{"formula": "Bi2CrMoO6", "sg": "R3, no. 146", "xc": "r2SCAN", "rigidity modulus [GPa]": 51, "Young's modulus E [GPa]": 135}
{"formula": "FeNiSi", "sg": "Pnma", "xc": "PBEsol", "rigidity modulus [GPa]": 71, "Young's modulus E [GPa]": 190}
{"formula": "Fe5CoP3", "sg": "Amm2, no. 38", "xc": "r2SCAN", "rigidity modulus [GPa]": 121, "Young's modulus E [GPa]": 308}
{"formula": "MoMn3C", "sg": "P4/mmm", "xc": "r2SCAN", "rigidity modulus [GPa]": 95, "Young's modulus E [GPa]": 237}
{"formula": "CrGeO3(OH)", "sg": "Cc, no. 9", "xc": "r2SCAN", "rigidity modulus [GPa]": 127, "Young's modulus E [GPa]": 315}
{"formula": "Na3FeSc2Ir2O9", "sg": "P-6m2, no. 187", "xc": "r2SCAN", "rigidity modulus [GPa]": 70, "Young's modulus E [GPa]": 179}
{"formula": "Co2TiIn", "sg": "P6_3/mmc, no. 194", "xc": "r2SCAN", "rigidity modulus [GPa]": 75, "Young's modulus E [GPa]": 192}
{"formula": "Fe13Co2Rh5", "sg": "I4/mmm, no. 139", "xc": "r2SCAN", "rigidity modulus [GPa]": 101, "Young's modulus E [GPa]": 260}
{"formula": "KNa3Cr4Te8", "sg": "R-3m, no. 166", "xc": "r2SCAN+rVV10", "rigidity modulus [GPa]": 27, "Young's modulus E [GPa]": 68}
{"formula": "FeAlSi", "sg": "Fdd2", "xc": "r2SCAN", "rigidity modulus [GPa]": 81, "Young's modulus E [GPa]": 211}
{"formula": "Y12Fe2Ru3Pb", "sg": "Immm, no. 71", "xc": "r2SCAN", "rigidity modulus [GPa]": 29, "Young's modulus E [GPa]": 76}
{"formula": "rhombohedral BiAlO3", "sg": "R3c", "xc": "r2SCAN", "rigidity modulus [GPa]": 72, "Young's modulus E [GPa]": 183}
{"formula": "WO", "sg": "P4_2/mmc, no. 131", "xc": "r2SCAN+U", "rigidity modulus [GPa]": 65, "Young's modulus E [GPa]": 171}
{"formula": "Sr2Ru2O7", "sg": "Fd-3m", "xc": "r2SCAN", "rigidity modulus [GPa]": 87, "Young's modulus E [GPa]": 222}
{"formula": "Zr3TaMo2B2N4", "sg": "Amm2, no. 38", "xc": "r2SCAN", "rigidity modulus [GPa]": 179, "Young's modulus E [GPa]": 446}
{"formula": "HfNbO4", "sg": "I4_1md, no. 109", "xc": "PBEsol", "rigidity modulus [GPa]": 87, "Young's modulus E [GPa]": 232}